## Co$_2$NiCu$_3$ in P3m1, trigonal
r²SCAN results
theoretical E$_g$: 0.00 eV

## PbCO$_2$Cl in C2/m, monoclinic
r²SCAN+rVV10 results
theoretical largest spacing between adjacent energy levels near the Fermi level: 3.479 eV
theoretical energy separation between the highest filled and lowest empty states: 3.479 eV

## RbAg$_3$Se$_2$ in C2/m, monoclinic, neutral Ag-on-Se antisite defect (site 1 of 2), supercell of 36 atoms
GGA-PBEsol results
D(E) averaged from about 0.4 eV below to about 0.4 eV above E$_F$: 0.138 states/eV per atom

## CrVP2O8F2 in P-1, neutral Cr-on-P antisite, 28-atom cell
r²SCAN results
net spin magnetic moment per cell: 7 Bohr magnetons
highest spin moment of any atom: 2.462 Bohr magnetons